DFT results

| compound | space group | case | theory | remark | result |
|---|---|---|---|---|---|
| TiNbSi$_2$(010) surface | Immm, No. 71 | thickness t = 4.5 Å | rev-vdW-DF2 | - | work function 4.0 eV |
| Mg$_4$Zn$_3$O$_7$ | C2/m, No. 12 | neutral O vacancy (V$_{\mathrm{O}}$) (site 4 of 4), 56-site supercell, all Δμ = 0 relative to the elemental phases | r²SCAN+D4 | doubtful: it includes the strain energy of another functional's geometry | defect formation energy 5.8 eV |
| YSc3Al2N6 | P3m1 | C substituting for N (site 5 of 6), 16.7% C | DFT-PBE | - | theoretical gap between filled and empty levels 0.000 eV |
| Mo$_2$GaC MAX phase | P6$_3$/mmc, No. 194 | +1.2% biaxial strain in the (0001) plane, indexed on the ordered cell | DFT-PBEsol | - | density of states within about 0.4 eV of the Fermi level 0.580 states/eV per atom |
| Fe2Co2PtNi | Amm2 | (010) surface, 3.6 Å film | DFT (r2SCAN) | - | density of states within about 0.2 eV of the Fermi level 0.813 states/eV per atom; spin polarisation near the Fermi level -66.29 %; largest spin moment on one atom 3.142 μB |
| CsK3I2Br2 | I4/mmm | - | PET-OMat-S+D3(BJ) (machine-learned potential) | - | energy of formation -1.8 eV/atom |
| Ga$_3$AsSb$_2$(11-20) surface | P3m1, No. 156 | thickness t = 6.4 Å | PET-OMat-S (machine-learned potential) | - | surface energy 0.5 J/m2 |
| ordered Hf$_{0.5}$Zr$_{0.5}$NCl | R3m, No. 160 | freestanding sheet, 2-layer stack | PBE+D3(BJ) | - | electron affinity 4.6 eV |